The (110) surface of AuTa3 [P4/mmm] (4.8 Å film) was studied in EAM (force field), where its surface energy per unit area equals 1.54 J/m^2.
Within mBEEF, Mg6ZnAl [C2/m] is found to have a DOS within ~0.4 eV of EF of 0.373 states/eV per atom.